Computed values

Formula & Symmetry & System & Theory & Remark & Result \\
\hline
cubic K2HfRuO6 & Fm-3m, No. 225 & - & SevenNet-0 (machine-learned potential) & - & shear modulus (Hill average) 87.80 GPa; Young's modulus (Hill average) 226.3 GPa; elastic constant C11 329.2 GPa; elastic constant C12 103.3 GPa; elastic constant C44 74.12 GPa; Poisson's ratio (Hill average) 0.289 \\
orthorhombic Sc6Co3In2Ga & Cmmm, No. 65 & - & r²SCAN & doubtful & shear modulus (Hill average) 53.54 GPa; Young's modulus (Hill average) 133.2 GPa; highest zone-centre vibration of the computed cell 268.1 cm⁻¹; energy of mixing from Sc2CoIn and Sc2CoGa in the P4/mmm structure 12.35 meV/atom; Poisson's ratio (Hill average) 0.244; longitudinal speed of sound in a polycrystal 5.323 km/s \\
La2CuAl3 & Cm & - & MACE-MPA-0 (machine-learned potential) & - & shear modulus (Hill average) 28.41 GPa; Young's modulus (Hill average) 72.24 GPa; Poisson's ratio (Hill average) 0.272; longitudinal speed of sound in a polycrystal 4.200 km/s; transverse speed of sound in a polycrystal 2.352 km/s; elastic Debye temperature 275.0 K \\
Ba2GeO4 & Fddd & - & rigid-ion Morse (force field) & - & shear modulus (Hill average) 10.49 GPa; Young's modulus (Hill average) 29.54 GPa; Poisson's ratio (Hill average) 0.408; longitudinal speed of sound in a polycrystal 3.615 km/s; transverse speed of sound in a polycrystal 1.426 km/s; elastic Debye temperature 180.6 K \\
tetragonal ordered Sr0.5Ca0.5O & P4/nmm, No. 129 & (2,2) superlattice & rigid-ion Morse (force field) & - & shear modulus (Hill average) 50.36 GPa; Young's modulus (Hill average) 127.7 GPa; Poisson's ratio (Hill average) 0.268; longitudinal speed of sound in a polycrystal 6.059 km/s; transverse speed of sound in a polycrystal 3.411 km/s; elastic Debye temperature 454.9 K \\
orthorhombic ordered Sn0.25Ge0.375Si0.375 & Amm2, No. 38 & - & PBEsol & - & shear modulus (Hill average) 42.16 GPa; Young's modulus (Hill average) 104.4 GPa; Poisson's ratio (Hill average) 0.238; Vickers hardness (empirical estimate) 6.366 GPa; longitudinal speed of sound in a polycrystal 5.169 km/s; transverse speed of sound in a polycrystal 3.031 km/s \\
hexagonal manganese disilicide & P6222, No. 180 & - & MACE-MPA-0 (machine-learned potential) & - & shear modulus (Hill average) 174.5 GPa; Young's modulus (Hill average) 438.5 GPa; elastic constant C11 501.7 GPa; elastic constant C12 182.8 GPa; elastic constant C13 193.8 GPa; elastic constant C33 563.6 GPa \\
tetragonal NaGaSiO4 & I-4, No. 82 & - & LDA & - & shear modulus (Hill average) 22.34 GPa; Young's modulus (Hill average) 58.52 GPa; elastic constant C11 101.9 GPa; elastic constant C12 41.88 GPa; elastic constant C13 44.01 GPa \\
trigonal Pb3Hf2ZrO9 & P3m1, No. 156 & - & MACE-MPA-0 (machine-learned potential) & - & shear modulus (Hill average) 60.37 GPa; Young's modulus (Hill average) 156.8 GPa; elastic constant C11 238.1 GPa; elastic constant C12 97.44 GPa; elastic constant C13 80.20 GPa; elastic constant C33 189.0 GPa \\
fergusonite yttrium niobate & C2/c, No. 15 & - & PBEsol & - & shear modulus (Hill average) 68.47 GPa; Young's modulus (Hill average) 179.0 GPa; highest zone-centre vibration of the computed cell 800.6 cm⁻¹; Poisson's ratio (Hill average) 0.307; longitudinal speed of sound in a polycrystal 6.607 km/s; transverse speed of sound in a polycrystal 3.485 km/s \\
hexagonal NaBaAs & P-6m2, No. 187 & - & PBEsol & - & shear modulus (Hill average) 12.05 GPa; Young's modulus (Hill average) 31.96 GPa; elastic constant C11 60.43 GPa; elastic constant C12 36.37 GPa; elastic constant C13 7.38 GPa; elastic constant C33 58.00 GPa \\
MoNb5N6 & P-62m & - & PET-OMat-S (machine-learned potential) & - & shear modulus (Hill average) 177.5 GPa; Young's modulus (Hill average) 451.3 GPa; elastic constant C11 543.3 GPa; elastic constant C12 232.0 GPa; elastic constant C13 201.3 GPa; elastic constant C33 604.9 GPa \\
CaY2SnO6 & R3 & - & PBEsol & - & shear modulus (Hill average) 60.10 GPa; Young's modulus (Hill average) 156.9 GPa; elastic constant C11 245.0 GPa; elastic constant C12 123.9 GPa; elastic constant C13 86.12 GPa \\
orthorhombic ZrSbSe & Immm, No. 71 & - & MACE-MPA-0 (machine-learned potential) & - & shear modulus (Hill average) 35.29 GPa; Young's modulus (Hill average) 90.35 GPa; Poisson's ratio (Hill average) 0.280; longitudinal speed of sound in a polycrystal 4.087 km/s; transverse speed of sound in a polycrystal 2.259 km/s; elastic Debye temperature 262.1 K \\
tetragonal Ti4AgZn & P4/mmm, No. 123 & - & MACE-MPA-0 (machine-learned potential) & doubtful: it relaxed to a cell whose proportions differ from the given one's by over 8% & shear modulus (Hill average) 42.55 GPa; Young's modulus (Hill average) 113.6 GPa; elastic constant C11 194.3 GPa; elastic constant C12 56.58 GPa; elastic constant C13 99.60 GPa; elastic constant C33 132.2 GPa \\
tetragonal ZnAlBO4 & I-4, No. 82 & - & SevenNet-0 (machine-learned potential) & - & shear modulus (Hill average) 60.86 GPa; Young's modulus (Hill average) 159.2 GPa; elastic constant C11 217.2 GPa; elastic constant C12 102.8 GPa; elastic constant C13 110.1 GPa; elastic constant C33 168.7 GPa \\